DFT results

Task: estimate the r²SCAN (VASP, four layers) result for oxygen on the (0001) face of osmium with a layer of rhodium just beneath the top atomic layer.
Answer: adsorption energy of oxygen at a coverage of 1/4 ML -2.82 eV and change in work function at a coverage of 1/4 monolayer -0.08 eV

Task: estimate the a tunnelling model on HSE06 + SOC result for Sn substituting for Ge in plane 1 at the interface of amorphous Ti0.33(Si,Ge)0.67 on Si0.5Ge0.5 (site 3, with 1 Ti, 2 Ge and 1 Si neighbors, sample 2).
Answer: log₁₀[ρc/(Ω cm²)] -8.49

Task: estimate the the mean of r²SCAN and BEEF-vdW result for oxygen on Ag(111) at +3% strain.
Answer: adsorption energy of oxygen at a coverage of 1/4 ML -0.50 eV, E_ads(O) from 1/4 to 1/2 ML 0.46 eV, E_ads(O) from 1/2 to 1 ML 1.46 eV, change in work function at a coverage of 1/4 monolayer 1.15 eV, perpendicular O–substrate stretch at θ = 1/4 ML 327 cm^-1 and ΔE for exchanging the top two layers in the presence of oxygen 0.00 eV/atom

Q: What does r2SCAN give for W Σ11(332) GB + P_i (site 2) + O_i (site 3)?
A: The average segregation energy per defect is -2.53 eV, the grain boundary energy is -0.89 J/m², the grain boundary excess volume is 0.928 Å and the specific grain boundary resistance is 1.841 fΩ m².

Task: estimate the BEEF-vdW (VASP) result for O-covered Co(0001) prepared by dosing 1.6 L of O2 at 300 K.
Answer: Ead of the most recently adsorbed O atoms -2.04 eV and average O adsorption energy -2.35 eV

Task: estimate the r²SCAN (our DFT code, unrelaxed, k points: 2) result for the B-for-Si substitution in layer 2 of a-Ti0.50Si0.50/Si interface sample 16 (site 2, NN: 1 Ti + 3 Si).
Answer: segregation energy ΔE_seg vs. bulk -0.42 eV and ΔΦBn 0.186 eV

Task: estimate the the mean of r²SCAN and BEEF-vdW result for oxygen on a monolayer of Pd on Ru on Ir(111).
Answer: adsorption energy of oxygen at a coverage of 1/4 ML -0.85 eV, E_ads(O) from 1/4 to 1/2 ML -0.17 eV, E_ads(O) from 1/2 to 1 ML 1.02 eV, change in work function at a coverage of 1/4 monolayer 1.1 eV, perpendicular O–substrate stretch at θ = 1/4 ML 443 cm^-1 and ΔE for exchanging the top two layers in the presence of oxygen -0.12 eV/atom

Task: estimate the HSE06 (VASP, free layers: 2, k points: 12, layers: 4) result for oxygen on a monolayer of Pt on Pd(111) at +2% strain.
Answer: E_ads(O) from 1/2 to 1 ML 0.65 eV

Task: estimate the PET-MAD (a learned potential, grain ang: 16, relaxed ang: 11) result for the Cu Σ9(114) GB with interstitial O at site 1.
Answer: average segregation energy per defect -0.35 eV, grain boundary energy 0.46 J/m² and grain boundary excess volume 0.370 Å

Task: estimate the kinetic Monte Carlo on PET-MAD (a learned potential) result for oxygen on Ta(110), after 300 L of O2 at 600 K.
Answer: surface coverage of O atoms 0.94 ML

Q: What does HSE06 + SOC give for a-Ti0.33Si0.67/Si interface model 3 with P_Si in plane 3 (site 1, 4 Si in the first shell)?
A: The segregation energy ΔE_seg vs. bulk is -0.64 eV and the ΔΦBn is -0.790 eV.

Q: What does CCSD(T) at the basis limit give for the insertion reaction of GeH2 with the H3C–SiH2F σ bond?
A: The ΔE‡ for insertion is 51.06 kJ/mol and the overall reaction energy is -130.50 kJ/mol.

Task: estimate the r²SCAN (VASP, relaxed, arrangements: 3) result for Si migration via Si³⁺–O–Si⁴⁺ at the Si(110)/SiO2 interface (model C, crossing 13, Si–O–Si bond angle 136°) under +3.2% strain.
Answer: total-energy change for the migration step 0.07 eV

Q: What does r²SCAN (CP2K, relaxed, spin orbit: False) give for Ge migrating along the Si⁰–Si³⁺–O path at the Si(001)/SiO2 interface (model A, entry 1, Si–Si distance 2.39 Å, Si–O–Si angle 118°) under +3.2% strain?
A: The total-energy change for the migration step is 1.67 eV.

Task: estimate the BEEF-vdW (VASP) result for the +6%-strained Tc/Ir/Re(0001) surface (one Tc layer) with adsorbed oxygen.
Answer: adsorption energy of oxygen at a coverage of 1/4 ML -3.73 eV and change in work function at a coverage of 1/4 monolayer 0.12 eV

Task: estimate the r²SCAN (VASP, on a learned potential's structure, coarse mesh) result for the H-decorated Σ11(113) boundary in Rh (interstitial position 1).
Answer: average segregation energy per defect -0.18 eV and grain boundary energy 0.26 J/m²

Task: estimate the r²SCAN (VASP, relaxed) result for substitutional Ga on Si site 6 (2 Ti and 4 Si neighbours) in plane 2 of the a-Ti0.50Si0.50/Si contact (wide sample 3).
Answer: segregation energy ΔE_seg vs. bulk -1.00 eV, ΔΦBn 0.057 eV and dopant-induced volume change 5.39 Å3

Q: What does CCSD(T) at the basis limit give for the insertion reaction of SiF(OH) with the H3Si–SiH3 σ bond?
A: The ΔE‡ for insertion is 123.34 kJ/mol and the overall reaction energy is -106.09 kJ/mol.

Task: estimate the r²SCAN (CP2K, on a learned potential's structure, mesh ang: 28, transmission mesh ang: 130) result for a Σ5(310) GB in W with interstitial S at site 1.
Answer: specific grain boundary resistance 1.941 fΩ m²

Task: estimate the HSE06 + SOC result for Sb for Si in plane 1 (site 1, with 4 Si as neighbours) at a contact of amorphous Ti0.50Si0.50 on Si, sample 20.
Answer: segregation energy ΔE_seg vs. bulk -0.73 eV and ΔΦBn -0.230 eV

Task: estimate the r²SCAN (VASP, free layers: 2, k points: 12, layers: 4) result for atomic oxygen on a +1% strained Zr(0001) surface.
Answer: adsorption energy of oxygen at a coverage of 1/4 ML -6.35 eV

Task: estimate the r²SCAN (VASP, four layers) result for atomic oxygen on a +1% strained Pt(111) surface.
Answer: adsorption energy of oxygen at a coverage of 1/4 ML -1.29 eV and change in work function at a coverage of 1/4 monolayer 0.12 eV

Task: estimate the r²SCAN (CP2K, on a learned potential's structure, mesh ang: 28, transmission mesh ang: 130) result for a (11-23) grain boundary in Ru with interstitial O at site 1.
Answer: specific grain boundary resistance 0.655 fΩ m²

Q: What does r2SCAN give for a Σ5(210) grain boundary in Cu?
A: The grain boundary energy is 1.008 J/m², the grain boundary excess volume is 0.339 Å and the specific grain boundary resistance is 0.141 fΩ m².

Q: What does HSE06 give for B hopping along O-Si⁴⁺-O in amorphous SiO2 with an oxygen vacancy (around 63: Si-O-Si 127° and 147°)?
A: The form. energy w.r.t. the atom in c-Si is 3.72 eV, the total-energy change for the migration step is -1.62 eV and the energy barrier for the hop is 0.82 eV.

Q: What does the mean of r²SCAN and BEEF-vdW give for oxygen on a monolayer of Ir on Cu(111) at +6% strain?
A: The adsorption energy of oxygen at a coverage of 1/4 ML is -1.90 eV, the E_ads(O) from 1/4 to 1/2 ML is -1.29 eV, the E_ads(O) from 1/2 to 1 ML is -0.23 eV, the change in work function at a coverage of 1/4 monolayer is 0.15 eV, the perpendicular O–substrate stretch at θ = 1/4 ML is 532 cm^-1 and the ΔE for exchanging the top two layers in the presence of oxygen is -0.056 eV/atom.

Q: What does r²SCAN (VASP, on a learned potential's structure, cutoff ev: 450, mesh ang: 32, semicore: True) give for a Σ19(116) grain boundary in Mo with O in hole 3 and S for its roomy atom and O for its tight atom?
A: The average segregation energy per defect is -2.14 eV and the grain boundary energy is -1.20 J/m².

Q: What does r²SCAN (CP2K, on a learned potential's structure, mesh ang: 40, transmission mesh ang: 260) give for the Ru (10-14) grain boundary (structure 2)?
A: The specific grain boundary resistance is 0.512 fΩ m².

Q: What does LDA (CP2K, on a learned potential's structure) give for a Σ5(310) grain boundary in Mo with C at interstitial site 1 and O at interstitial site 3?
A: The specific grain boundary resistance is 1.445 fΩ m².

Q: What does PET-MAD (a learned potential) give for P diffusion via the O-Si⁴⁺-O pathway in amorphous SiO2 (model D, site 128, Si-O-Si bond angles of 150° and 133°)?
A: The total-energy change for the migration step is -1.66 eV.

Task: estimate the r²SCAN (VASP, on a learned potential's structure, grain ang: 15, mesh ang: 32, relaxed ang: 10) result for the Ir Σ11(113) GB with P substituted at its most open site.
Answer: average segregation energy per defect -1.70 eV and grain boundary energy -1.62 J/m²

Q: What does r²SCAN (our DFT code, on a learned potential's structure, coarse mesh) give for a Σ = 3 (111) boundary in molybdenum with the atom at its crowded site removed?
A: The average segregation energy per defect is -3.28 eV and the grain boundary energy is 2.11 J/m².